Calculated properties

When BaSc2S4 [Pnma] is calculated with evGW0, the computed band gap is 3.04 eV.
When Eu<sub>3</sub>HgO [#221] is calculated with r²SCAN, the elongation of the equilibrium shape is 1, the flatness of the equilibrium shape is 1, the share of the equilibrium shape on its main form of face is 42 %, the mean surface energy of the equilibrium shape is 0.657 J/m², the formation energy of a 5 nm particle is -1.326 eV per atom and the sphericity of the equilibrium shape is 0.96.
When GeSbSe [#12] is calculated with HSE, the computed band gap is 0.59 eV.
When the (210) Lu<sub>2</sub>MgS<sub>4</sub> surface [#227] is calculated with r²SCAN, the surface energy is 0.86 J/m2.
When TiSi [#225] is calculated with r²SCAN, the formation energy is -0.46 eV/atom. When TiSi (Pnma) is measured, the formation enthalpy is -39.2 kcal/mol (298 K).
When FeCo6Ge3 [P21/m] is calculated with r²SCAN, the computed band gap is 0.00 eV.
When MnZr3(P2O7)4 [P1] is calculated with r²SCAN (remark: the magnetic order is undecided), the largest atomic moment is 2.39 μB, the magnetisation is 0.06 T and the lead of parallel spins over the best other order is 0.0 meV per magnetic atom.
When the (100) Ag<sub>8</sub>Mg<sub>16</sub>Ga<sub>7</sub>SbTe<sub>32</sub> surface [#121] is calculated with r²SCAN, the surface energy is 0.78 J/m2.
When the (10-14) ordered Hf<sub>0.5</sub>Ti<sub>0.5</sub>C surface [#166] is calculated with r²SCAN (remark: on (10−14), O next to Hf, H to C), the energy of H2O's fragments side by side in r2SCAN is -1.26 eV.
When β-MgMoO4 [C2/m] is calculated with r2SCAN for the defects, against the other code's G0W0 band edges, the p-type doping limit above G0W0's valence-band top is 1.89 eV.
We ran r²SCAN on Zr<sub>10</sub>Al<sub>3</sub>Sb<sub>3</sub> [#189] and found that its shear modulus is 64 GPa and its Young's modulus is 161 GPa.
When Li<sub>6</sub>Mn<sub>15</sub>O<sub>32</sub> [#2] is calculated with r2SCAN+U, the density is 4.22 g/cm³, the energy above competing phases is 60 meV/atom and the states at Fermi level is 0.10 per eV per atom.
When Ca<sub>2</sub>ZnN [#63] is calculated with r²SCAN, the volume is 20.3 Å³/atom.
We ran HSE on AlV<sub>3</sub>O<sub>9</sub> [#15] and found that its computed least direct gap is 3.89 eV.
We ran HSE on Sr<sub>7</sub>YBi<sub>16</sub>O<sub>48</sub> [#162] and found that its computed band gap is 0.00 eV.
When TiNiSi-type MnNiSi is calculated with r²SCAN, the mean energy of a set of vacancies is 1.62 eV.